First-principles data

| Formula | Space group | System | Theory | Substitution energy [eV] |
|---|---|---|---|---|
| Ta3Al2C | No. 213 | Cl_{C} center, 1-in-4 replacement | PET-MAD-S 1.6 (machine-learned potential) | 3.05 |